| Formula | Symmetry | System | Theory | Result |
|---|---|---|---|---|
| In₂GaN₂As | P3m1 | - | HSE06 | E_form -0.03 eV/atom |
| CdAl₂Te₄ | P4̄2m | cell parameters taken from ZnAl₂Te₄ | PBEsol | calculated min. direct gap 1.328 eV |